Simulation summary

crystal, case, method, remark, rigid-host harmonic frequency ω of guest mode 7 (in descending order of frequency) [1/cm], rigid-host harmonic frequency ω of guest mode 8 (in descending order of frequency) [1/cm]
a-GeSe2, "one H2O molecule, at the top of the barrier in one periodic cell's bottleneck, closest contact 2.26 Å between H of the gas and Se of the glass, opening centred 2.05 Å from the nearest atom of the undisturbed structure", r²SCAN+rVV10, a learned potential made the glass; a lower path may be missing, 200, 110